Computed values

Task: estimate the rev-vdW-DF2 result for the reaction CH3CH2OH* → CH3CHOH* + H* on Ru(0001) precovered with 1.9 (MeCp) per nm² (1.59 nm² cell) (remark: this method missed its lab check on clean surfaces' barriers; any barrier to entering the layer is left out).
Answer: apparent activation energy relative to the gas-phase reactant 0.15 eV